* Al2GaScO6 (space group Cm): DFT-PBEsol mean distance from the Sc site to its 6 nearest neighbours 2.094 Å
* Hf2SSe3 (space group P-3m1), P-3m1 order with 25% unlike pairs: PBE+D3(BJ) density 7.363 g/cm³, mean distance to the nearest neighbour 2.626 Å, lattice constant a 3.689 Å, lattice constant c 23.95 Å